{"formula": "rutile SnO2", "sg": "P4_2/mnm, #136", "case": "rhenium dopant on a tin site, net spin 0 μB at charge +3 and 1 μB at charge +2", "xc": "HSE06", "remark": "such energies were too low in their lab check", "vertical emission energy for radiative capture of an electron by the defect in charge state +3 [eV]": 1.50, "E_opt (vertical), hole photoionization to the valence band from charge +3 [eV]": 1.36}
{"formula": "monoclinic ZrO2", "sg": "P21/c", "case": "As on O's site, on the O site with 4 Zr neighbours at a mean 2.21 Å, net spin 1 μB at charge +4 and 0 μB at charge +3", "xc": "r2SCAN", "remark": "it has rearranged away from the named sites; one charge is never the lowest (negative U); the host also self-traps holes; such energies were too low in their lab check", "photon energy of vertical emission on hole capture at charge +3, if radiative [eV]": 0.19, "E_opt (vertical), hole photoionization to the valence band from charge +4 [eV]": 1.77}